Simulation summary

At the r2SCAN+rVV10 level, the band of the Si-O stretch of OH bonded to Hf and Si (one mode per cell) at the reacting site before the step O-HfCl3* + H2O → O-HfCl2(OH)* + HCl (earlier: HfCl4 binds at O-H and loses Cl as HCl) on SiO2(101) (α-cristobalite, 4.9 single silanols/nm²) (1.6 nm² cell) shows an average length of the bonds undergoing the stretching vibration of 1.675 Å and an interatomic force constant along the bond axis, from the Cartesian Hessian of 18.7 eV/Å².